Computed values

When As incorporated on the P sublattice (As_P) in P1 Te1 U1 in I4/mmm, No. 139 (sublattice concentration 1/10) is calculated with BEEF-vdW, the DOS within ~0.4 eV of E_F is 1.695 states/eV per atom, the spin polarization around the Fermi energy is 74.48 %, the cell spin magnetic moment is 17.73 Bohr magnetons and the largest atomic spin magnetic moment is 1.834 Bohr magnetons. We ran r²SCAN on the (10-10) surface of ZrNi3Ge2 in P63/mmc (3.4 Å film) and found that its average nearest-neighbor distance is 2.395 Å, its film thickness (nucleus to nucleus) is 2.323 Å and its minimum interatomic distance is 2.333 Å. We ran r²SCAN on the Mg1 O4 Zn3(001) surface in C2/m, No. 12 (11.1 Å thick film) and found that its conduction band minimum below the vacuum level is 3.97 eV. We ran GGA-PBEsol on the Br6 Cd1 In1 Tl1(112̄0) surface in P312, No. 149 (14.0 Å thick film) and found that its conduction band minimum below the vacuum level is 4.33 eV. When a two-dimensional (2D) nanosheet of Pt1 Se3 Ta1 Te1 in Cm, No. 8 (4-layer slab) is calculated with rVV10, the energy of cleavage is 0.48 J/m2. When Ca1 Ge1 Sr1 in F4̄3m, No. 216 is calculated with PET-OMat-S+D3(BJ) (machine-learned potential) (remark: without LO-TO splitting), the highest phonon wavenumber at q = 0 (without LO–TO splitting) is 160 cm-1. When a neutral O vacancy (site 2 of 2) in YLuSc2O6 in R3 (40-atom cell, from the pure elements) is calculated with r²SCAN+D3(BJ), the formation enthalpy is 7.21 eV. We ran r²SCAN on a neutral Au-on-Ge antisite defect (Au_Ge) (site 2 of 3) in Au3 Ge4 La2 Mn1 in P4̄m2, No. 115 (calculated in a cell of 30 atoms) and found that its DOS within ~0.4 eV of E_F is 0.323 states/eV per atom, its spin polarization around the Fermi energy is 7.97 %, its cell spin magnetic moment is 12.47 Bohr magnetons and its largest atomic spin magnetic moment is 4.085 Bohr magnetons. We ran r²SCAN on the Se4 V5(110) surface in I4/m, No. 87 (13.0 Å thick film) and found that its E_surf is 0.53 J/m2. We ran GGA-PBEsol on K2AuCoO4 in Pm and found that its largest atomic spin magnetic moment is 1.464 Bohr magnetons. When Ge incorporated on the Ga sublattice (Ge_Ga) (site 2 of 2) in Al1 Ga3 P4 in I4̄2m, No. 121 (sublattice concentration 1/15) is calculated with r²SCAN, the cell parameter a is 5.466 Å, the c-axis length is 10.91 Å, the average distance from the dopant site to its 4 nearest neighbors is 2.393 Å and the per-atom volume change ΔV/V_0 is 0.216 %. We ran r²SCAN on the Al1 C1 Cr1 Ti1(112̄0) surface in P6̄m2, No. 187 (7.3 Å thick film) (remark: doubtful) and found that its average nearest-neighbor distance is 2.145 Å, its film thickness (nucleus to nucleus) is 6.110 Å and its minimum interatomic distance is 1.901 Å. We ran PET-OMat-S (machine-learned potential) on Al1 Ga5 Mg1 N2 P5 in P1, No. 1 (dopants on nearby sites) and found that its E_int of the pair (< 0 for attraction) is 0.219 eV. We ran vdW-DF-C09 on Ca1 Ir1 O4 in C2/c, No. 15 and found that its magnetic moment per atom is 0.17 μ_B/atom. When Sb substituting for Se (next to 3 Zr) in ZrPtSe2Te2 in P3m1 (1 in 8) is calculated with LDA (remark: doubtful: it includes the strain energy of another functional's geometry), the ΔE_sub is 1.64 eV. We ran HSE06 on a neutral Ga-on-As antisite (site 2 of 3) in Ga5AlAs6 in P31m (36-atom cell) and found that its calculated largest E_g near the Fermi energy is 0.730 eV and its calculated energy separation between the highest filled and lowest empty states is 0.000 eV. We ran Stillinger-Weber (force field) on Cd1 Hg1 Te4 Zn2 in Cm, No. 8 and found that its lowest q = 0 optical phonon frequency ν_opt (minus sign if imaginary) is 47.72 cm-1. When the (0001) surface of Ag8Cu in P-31m (6.9 Å film) is calculated with HSE03 (remark: doubtful), the DOS within ~0.2 eV of E_F is 0.243 states/eV per atom. When Al2 Cu2 Pd3 Pt1 in Fmm2, No. 42 is calculated with r²SCAN, the D_calc is 10.60 g/cm³, the average nearest-neighbor distance is 2.610 Å, the cell parameter a is 5.794 Å, the unit-cell edge length b is 6.601 Å, the c-axis length is 11.40 Å and the mean Pt–neighbor distance (12 nearest neighbors) is 2.702 Å. When Zr incorporated on the Ta sublattice (Zr_Ta) in Mo6 Ta1 in R3̄, No. 148 (sublattice concentration 1/5) is calculated with HSE06, the DOS within ~0.4 eV of E_F is 0.416 states/eV per atom. When Co4 Ir1 in I4/mmm, No. 139 is calculated with HSE06 (remark: doubtful: it includes the strain energy of another functional's geometry), the formation enthalpy is -0.05 eV/atom. When Hf1 O8 Ti1 Zr2 in C2/m, No. 12 is calculated with r²SCAN, the cell parameter a is 9.558 Å, the unit-cell edge length b is 6.355 Å and the c-axis length is 4.803 Å. When a neutral Sr vacancy (V_Sr) (next to 12 Al, 3 Ca and 1 Sr) in Al8 Ca1 Sr3 in Cm, No. 8 (calculated in a cell of 36 atoms) is calculated with r²SCAN, the average displacement of first-nearest-neighbor atoms away from the defect site is -0.050 Å and the maximum host-atom displacement Δr_max is 0.226 Å. We ran rev-vdW-DF2 on Bi incorporated on the Te sublattice (Bi_Te) in Pt1 Se1 Te1 in P3̄m1, No. 164 (25% Bi doping) and found that its DOS within ~0.4 eV of E_F is 0.379 states/eV per atom.